First-principles data

| crystal | case | theory | remark | log10 of the forward rate constant from the adsorbed state (s⁻¹) at 250 °C |
|---|---|---|---|---|
| SiOCH model surface of methylated a-SiO2 (2.8 Si-CH3/nm², 1.4 OH/nm²) | reaction O-[C5H10F3Si]* + Ru(EtCp)2 → O-Ru(EtCp)* + [C5H10F3Si]EtCp (Ru(EtCp)2 = bis(ethylcyclopentadienyl)ruthenium) at a full inhibitor layer of (dimethylamino)dimethyl(3,3,3-trifluoropropyl)silane (bound by SiMe2(C2H4CF3)(NMe2) + H* → SiC5H10F3* + C2H7N; 0.7 per nm²), A = 1.45 nm², P = 10 Pa | transition-state theory on optB88-vdW//r2SCAN+rVV10 | not checked against measurements; a higher saddle may lie on the way; from a constrained structure, not a true saddle; one patch of a glass that a learned potential made; the slab may have a lower form; with estimated vibrations | -20.0 |